With r²SCAN, we obtain for ordered In₀.₈Ga₀.₂Sn (Cmmm) a total DOS at the Fermi energy calculated with SOC of 0.50 per eV per atom.
With r2SCAN+rVV10, we obtain for La₆Ir₂TeSe₃ (C2/m) a total DOS at the Fermi energy calculated with SOC of 0.47 per eV per atom.
Calculations on Rh₃SnB (R3̄m) with r²SCAN yield a total DOS at the Fermi energy calculated with SOC of 0.58 per eV per atom.
Calculations on YAu₆Sn (C2/m) with r²SCAN yield a total DOS at the Fermi energy calculated with SOC of 0.24 per eV per atom.